Computed values

When the (100) surface of BaSrSi (Pnma) (16.8 Å film) is calculated with r²SCAN+SOC, the calculated lowest direct bandgap is 0.344 eV.